Simulation summary

compound, symmetry, theory, remark, DOS near EF (about ±0.4 eV) [states/eV per atom]
cubic RuNiAl2, "Fm-3m, cubic", LDA (VWN), -, 0.364
trigonal LiTi3S6, "P-3m1, trigonal", DFT (r2SCAN), doubtful, 0.333